{"formula": "brushite CaHPO4·2H2O", "xc": "r2SCAN+rVV10 and r2SCAN", "elastic constant (C44) [GPa]": 19.4, "elastic constant (C55) [GPa]": 28.9, "elastic constant (C66) [GPa]": 13.1, "elastic constant (C15) [GPa]": -3.7, "elastic constant (C25) [GPa]": -2.4, "elastic constant (C35) [GPa]": -7.9}